Calculated properties

r2SCAN meta-GGA gives the (001) facet of PrHo3S6 (P2_1/m) (S-terminated, with HoS beneath) a surface relaxation Δz of the outer S atoms (relative to the slab center, outward positive) of 0.10 Å.
r2SCAN+rVV10 predicts that the (100) facet of KBiP2S7 (P2_1/c) (KS2-terminated, with S beneath) has a surface relaxation Δz of the outer S atoms (relative to the slab center, outward positive) of 0.04 Å and a surface relaxation Δz of the outer K atoms (relative to the slab center, outward positive) of -0.55 Å.
r2SCAN meta-GGA predicts that the (001) facet of SrNdCuS3 (Pnma) (Sr-terminated, with S beneath) has a surface relaxation Δz of the outer Sr atoms (relative to the slab center, outward positive) of -0.60 Å.
r2SCAN meta-GGA predicts that the (100) facet of alpha-BaAl2Ge2 (terminated by half a plane of Ba, with Ge beneath) has a surface relaxation Δz of the outer Ba atoms (relative to the slab center, outward positive) of -0.31 Å.
r2SCAN meta-GGA gives the (100) surface of Ti4Ir2O (Fd-3m) (ending in half a plane of Ti over Ti) a surface relaxation Δz of the outer Ti atoms (relative to the slab center, outward positive) of -0.38 Å.
r2SCAN meta-GGA gives the (100) facet of PtSnO4 (I4_1md) (O-terminated, with PtSnO2 beneath) a surface relaxation Δz of the outer O atoms (relative to the slab center, outward positive) of 0.01 Å.
r2SCAN+U predicts that the (100) facet of Na3CoO3 (P-1) (Na-terminated, with Na and 2 O beneath) has a surface relaxation Δz of the outer Na atoms (relative to the slab center, outward positive) of -0.19 Å.
r2SCAN meta-GGA gives the (110) facet of Mg3Nb2O8 (Cmce) (O-terminated, with half a plane of O and MgNbO beneath) a surface relaxation Δz of the outer O atoms (relative to the slab center, outward positive) of 0.27 Å.
r2SCAN meta-GGA gives the (01-12) facet of rhombohedral GaF3 (terminated by half a plane of F, with F and Ga beneath) a surface relaxation Δz of the outer F atoms (relative to the slab center, outward positive) of 0.00 Å.
r2SCAN meta-GGA gives the (100) facet of NdNi2In (Pmma) (terminated by half a plane of Ni, with NdNiIn beneath) a surface relaxation Δz of the outer Ni atoms (relative to the slab center, outward positive) of -0.42 Å.
r2SCAN+rVV10 predicts that the (010) facet of Cs3AsSe4 (Pnma) (Cs-terminated, with Se beneath) has a surface relaxation Δz of the outer Cs atoms (relative to the slab center, outward positive) of -0.07 Å.
r2SCAN meta-GGA predicts that the (110) facet of CaAu3Ga (Pa-3) (terminated by half a plane of Ca2Ga2, with Au beneath) has a surface relaxation Δz of the outer Ca atoms (relative to the slab center, outward positive) of -0.23 Å and a surface relaxation Δz of the outer Ga atoms (relative to the slab center, outward positive) of -0.19 Å.
r2SCAN meta-GGA gives the (110) surface of fergusonite LuNbO4 (C2/c) (ending in LuO over O) a surface relaxation Δz of the outer Lu atoms (relative to the slab center, outward positive) of -0.33 Å and a surface relaxation Δz of the outer O atoms (relative to the slab center, outward positive) of 0.15 Å.
r2SCAN+rVV10 predicts that the (11-20) facet of Eu4OBr6 (P6_3mc) (terminated by Br (out of EuBr2), with EuBr (out of EuBr2) and Eu2OBr2 beneath) has a surface relaxation Δz of the outer Br atoms (relative to the slab center, outward positive) of -0.07 Å.
r2SCAN+rVV10 predicts that the (110) surface of ThRhSb (F-43m) (ending in ThRhSb over ThRhSb) has a surface relaxation Δz of the outer Th atoms (relative to the slab center, outward positive) of -0.05 Å, a surface relaxation Δz of the outer Rh atoms (relative to the slab center, outward positive) of -0.28 Å and a surface relaxation Δz of the outer Sb atoms (relative to the slab center, outward positive) of 0.10 Å.
r2SCAN+U predicts that the (01-12) surface of MoF3 (R-3c) (ending in half a plane of F over F and Mo) has a surface relaxation Δz of the outer F atoms (relative to the slab center, outward positive) of -0.65 Å.
r2SCAN meta-GGA gives the (100) facet of chiolite Na5Al3F14 (terminated by half a plane of F, with 2 Na beneath) a surface relaxation Δz of the outer F atoms (relative to the slab center, outward positive) of 0.04 Å.
r2SCAN meta-GGA predicts that the (31-1) facet of Zn2MnPd2O8 (C2/m) (O-terminated, with O and PdO beneath) has a surface relaxation Δz of the outer O atoms (relative to the slab center, outward positive) of -0.04 Å.
r2SCAN meta-GGA gives the (10-11) facet of SrCu4As2 (R-3m) (Cu-terminated, with As beneath) a surface relaxation Δz of the outer Cu atoms (relative to the slab center, outward positive) of -0.04 Å.
r2SCAN meta-GGA predicts that the (0001) facet of CaCrTeO6 (P-31c) (terminated by half a plane of Ca, with 3 O beneath) has a surface relaxation Δz of the outer Ca atoms (relative to the slab center, outward positive) of -0.54 Å.
r2SCAN meta-GGA predicts that the (011) facet of pseudobrookite Ga2TiO5 (terminated by half a plane of O, with GaTiO beneath) has a surface relaxation Δz of the outer O atoms (relative to the slab center, outward positive) of -0.09 Å.
r2SCAN meta-GGA predicts that the (0001) facet of BaPt3 (R-3m) (terminated by half a plane of Ba, with Pt beneath) has a surface relaxation Δz of the outer Ba atoms (relative to the slab center, outward positive) of -0.43 Å.
r2SCAN meta-GGA predicts that the (30-31) facet of Ti3S4 (P6_3/m) (terminated by S (out of TiS2), with TiS (out of TiS2) and S beneath) has a surface relaxation Δz of the outer S atoms (relative to the slab center, outward positive) of -0.01 Å.
r2SCAN+U predicts that the (111) facet of Sr2FeNbO6 (Fm-3m) (terminated by half a plane of Fe, with SrO3 beneath) has a surface relaxation Δz of the outer Fe atoms (relative to the slab center, outward positive) of -0.40 Å.